Computed values

| Formula | Space group | Functional | Bulk modulus B [GPa] |
|---|---|---|---|
| V7Re | I4/mmm | PET-OMat-S (machine-learned potential) | 193 |